Task: estimate the r2SCAN+D3(BJ) result for W3NbSe7S [No. 6] (remark: doubtful: the cell and its end members may not have kept one structure).
Answer: mixing enthalpy with respect to Pm NbW3Se8 and Pm NbW3S8 10.88 meV atom⁻¹

Task: estimate the r2SCAN+D3(BJ) result for NbW3Se3S5 [Pm] (remark: doubtful: the cell and its end members may not have kept one structure).
Answer: mixing enthalpy with respect to Pm NbW3Se8 and Pm NbW3S8 -3.366 meV atom⁻¹